formula & space group & case & functional & remark & result \\
\hline
4H-silicon carbide & P63mc & O_{C}–H_{i} pair, 4H polytype, charge 0, spin 1/2, on the quasi-cubic site of C, about C1 symmetry, nucleus: C with 4 Si at 1.88 to 1.89 Å, 4.66 Å from the atom with the most spin & r2SCAN on HSE06 geometries & this charge is never the stable one & net unpaired spin inside the atomic Voronoi polyhedron 0.015 electrons \\
wurtzite GaN with 25% Zn and 25% Ti on the cation sublattice & - & stress-free, single Ga24Zn12Ti12N48 special quasirandom structure, collective polarization reversal through the hexagonal-BN-like intermediate & r2SCAN+rVV10 & not checked against measurements & barrier height for polarization switching 227.5 meV per formula unit; ΔE between final and initial polarization states, E_final − E_initial, with dopants kept on their original sites 10.0 meV per formula unit; half the switched polarization along c 127.4 μC/cm2 \\
clean surface of InGaZnO4 in the amorphous phase & - & surface Ga atom (bonded to 4 O, and to F of the adsorbate; 1.9 Å below the adsorbate-free surface's top heavy atom) beside reacted CF2 (split into CF (on Ga and O) and F (on Ga and Zn)), surface coverage 0.86 nm⁻² & r2SCAN ΔSCF on r2SCAN+rVV10 geometries & its lab check passed, but had no case like this; one small patch, and a learned potential made the glass; other products may be lower & ΔBE(Ga 2p3/2) vs. the substrate peak 0.75 eV; initial-state contribution to the substrate-referenced gallium 2p3/2 binding-energy shift 0.32 eV; Ga 2p3/2 XPS shift due to final-state effects, measured from the substrate's own peak 0.43 eV \\
hydroxylated hexagonal La2O3(0001), with 10.0 OH per nm² & - & Hf atom (in C6H18HfN3; bonded to 3 N, and to 3 O of the surface) of the adsorbed product of the step O-H* + Hf(NMe2)4 → O-Hf(NMe2)3* + HNMe2, coverage 0.83 per nm² & r2SCAN ΔSCF on r2SCAN+rVV10 geometries & not checked against measurements; one of several forms of this termination; the surface is metastable, as it has a lower form; the product may have lower forms; a little less sure, as it converged slowly; less sure for a transition metal in a compound & Hf 4f7/2 core-level shift referenced to Hf bound to 4 N in gaseous TDMAH -1.52 eV; final-state (screening) part of the Hf 4f7/2 shift (relative to Hf bonded to 4 N in gaseous Hf(NMe2)4) -0.85 eV \\
a-InGaZnO (In:Ga:Zn = 10:1:1) & - & In atom (bonded to 5 O at 2.03 to 2.19 Å), defect-free, melt-quenched sample 3 & HSE06 on r2SCAN geometries & such values missed their lab check, which had only other elements; a learned potential made the glass & ¹¹⁵In NQCC (C_Q) 283 MHz \\
otherwise passivated Si(001)-(2×1):Cl surface & - & reaction SiH3Cl(g) → SiH2Cl* + H* (dissociative adsorption) at the two atoms of one dimer (bare Si and bare Si), periodic cell with a 2.36 nm² cross section & r2SCAN+rVV10 & - & Si-Si distance at the transition state (a bond that the reaction forms) 2.69 Å; saddle-point distance R(H···Si) of the bond formed in the reaction 1.58 Å; saddle-point distance R(Si···H) of the bond broken in the reaction 1.76 Å \\
β-silicon nitride & - & Re_{Si} defect, spin magnetic moments of 1 and 2 μB in charge states +2 and +1, respectively & HSE06 & - & generalised configuration coordinate offset ΔQ between the +2 and +1 charge states 2.10 amu^½ Å; maximum atomic displacement between charge states +2 and +1 0.13 Å \\
non-crystalline Ga-Zn oxide of metal composition Ga:Zn = 2:1 & - & O atom (neighbours Ga at 1.86 Å (which has 4 O), Zn at 1.99 Å (4 O), Zn at 2.00 Å (4 O), Zn at 2.09 Å (4 O)), defect-free, melt-quenched sample 1 & LAK ΔSCF on r2SCAN geometries & not checked against measurements; a learned potential made the glass & ΔBE(O 1s) relative to the O mean in the defect-free film -0.01 eV \\
isolated Al⁰–Cs⁰ atom pair & - & putative electronic ground state & scalar-relativistic r2SCAN & - & highest occupied orbital eigenvalue εH at 1.2 Å -3.43 eV; highest occupied orbital eigenvalue εH at 1.3 Å -3.40 eV; highest occupied orbital eigenvalue εH at 1.4 Å -3.40 eV; highest occupied orbital eigenvalue εH at 1.5 Å -3.40 eV; highest occupied orbital eigenvalue εH at 1.6 Å -3.40 eV; highest occupied orbital eigenvalue εH at 1.8 Å -3.34 eV \\
amorphous HfO2 film on amorphous SiO2 & - & Hf atom (bonded to 5 O at 1.93 to 2.13 Å; 2.0 Å from the defect's centre; 1.3 Å into the amorphous HfO2 from the interface) at an O vacancy (charge +2; 0.3 Å into the amorphous HfO2 from the interface) in a stack & r2SCAN ΔSCF on HSE06 geometries & atoms' shifts narrowly missed their lab check; one small model of the interface; includes a wider rearrangement of the stack; atoms move off their sites; the frozen core made Hf's shifts 21% too large in test molecules & ΔBE(Hf 4f) vs. the interior mean of defect-free amorphous HfO2 0.91 eV \\
gaseous Hf(NMe2)2 & - & name: bis(dimethylamido)hafnium & ωB97M-V//ωB97X-D3(BJ) & - & energy change on structural relaxation of the cation after vertical ionization -0.20 eV \\
Si-Si bond scission by OH⁻(aq) at the SiH2-SiH2 unit of cyclo-SiH2(SiH2)5 (a molecular model of a-Si) & - & 3 additional explicit H₂O, etchant at 1 mol L⁻¹, associative reaction path & ωB97M-V/C-PCM//B3LYP-D4 & this method missed its lab check & ΔG of the reactant complex vs. separated reactants (25 °C) 39.7 kJ mol⁻¹; G(TS1) − G(separated reactants) for Si–O formation at 25 °C 43.1 kJ mol⁻¹; free energy of intermediate 1 (adduct) at 25 °C with respect to the separated reactants 21.7 kJ mol⁻¹; ΔG(TS2, Si–Si cleavage) vs. separated reactants at 25 °C 46.2 kJ mol⁻¹; free energy of intermediate 2, with the bond cleaved and a new group on the centre, relative to the isolated reactants at 25 °C 20.0 kJ mol⁻¹; Gibbs free energy change at 25 °C from the isolated reactants to the third transition state (transfer of hydrogen) 27.8 kJ mol⁻¹ \\